First-principles data

r2SCAN meta-GGA run on TiNi14Cu in P4/mmm finished: magnetic moment = 0.50 μB per atom
r²SCAN+rVV10 run on AgNa2Se6U2 in C2/m finished: magnetic moment = 0.00 μB per atom
r2SCAN meta-GGA run on Cr3MnRh12 in P4/mmm finished: magnetic moment = 0.00 μB per atom
r2SCAN meta-GGA run on Cu3InO6 in Cmmm finished: magnetic moment = 0.00 μB per atom
r2SCAN meta-GGA run on KS2Yb in R-3m finished: magnetic moment = 0.00 μB per atom
r²SCAN+rVV10 run on ClF6O2Ru in P2/c finished: magnetic moment = 0.00 μB per atom
r2SCAN meta-GGA run on CoFe in P21/m finished: magnetic moment = 2.35 μB per atom; vs lab value: CoFe (CsCl type (B2), Pm-3m): saturation moment per atom = 2.35 μB (atomically ordered)
r2SCAN meta-GGA run on Ga6Ta5V5 in Pm finished: magnetic moment = 0.00 μB per atom